Calculated properties

1. monoclinic Y3UZr2N6 (C2/m, #12): r2SCAN meta-GGA formation energy -1.89 eV/atom
2. tetragonal Sr2CaAg4Zn3 (P-4m2, #115): r2SCAN meta-GGA L* value 88, colour parameter a* 1, CIELAB b* 0.00, C* (CIELAB color) 1